r2SCAN meta-GGA predicts that CuScSnS3 (space group P21/m) has a hole eff. mass (b direction) of 1.1 m_0, a hole effective mass along a direction 2° from [101] of 6.8 m_0 and a hole effective mass along a direction 5° from [10−1] of 18 m_0.
r2SCAN meta-GGA gives hexagonal BiCuO2 (space group P6_3/mmc, No. 194) a hole effective mass in the ab plane of 2.7 m_0 and a c-axis hole effective mass of 0.89 m_0.
r²SCAN+rVV10 gives monoclinic C4H8Cd3N6O10S2 (space group P2_1/c, No. 14) a hole eff. mass (b direction) of 11 m_0, a c-axis hole effective mass of 11 m_0 and a mh* normal to the bc plane of 44 m_0.
r²SCAN+rVV10 gives triclinic C20H20F4N8O10 (space group P-1, No. 2) a hole effective mass at 19° from the a* axis of 9.2 m_0, a hole effective mass along a direction 19° from [01−1] of 12 m_0 and a hole effective mass along a direction 10° from [1−1−1] of 33 m_0.
r²SCAN+rVV10 gives monoclinic Cs6Au2H3Cl (space group C2/m, No. 12) a hole eff. mass (b direction) of 0.87 m_0, a hole mass 5° off the ab-plane normal of 0.94 m_0 and a hole effective mass at 5° from the a axis of 1.4 m_0.
r²SCAN+rVV10 predicts that orthorhombic Cs3Ge2Br3Cl4 (space group Imm2, No. 44) has an a-axis hole effective mass of 0.10 m_0 and a c-axis hole effective mass of 0.28 m_0.
r2SCAN meta-GGA gives orthorhombic RbBeRhSe3 (space group Cmcm, No. 63) a c-axis hole effective mass of 0.75 m_0, an a-axis hole effective mass of 2.9 m_0 and a hole eff. mass (b direction) of 26 m_0.
r²SCAN+U predicts that RbVP2O7 (space group P21/c) has a hole eff. mass (b direction) of 22 m_0 and a hole mass 2° off the ab-plane normal of 28 m_0.